First-principles data

Q: What does rev-vdW-DF2 give for the band of the Si-O stretch of OH bonded to Si (one mode per cell) at the reacting site before the step O-H* + SiMe3(NMe2) → O-SiMe3* + HNMe2 on α-quartz SiO2(10-10) with 7.6 vicinal SiOH/nm² (supercell cross-section 1.3 nm²) (remark: not checked against measurements; less sure, as it couples to atoms that were held)?
A: The infrared band strength per cell for out-of-plane polarisation is 40 km/mol.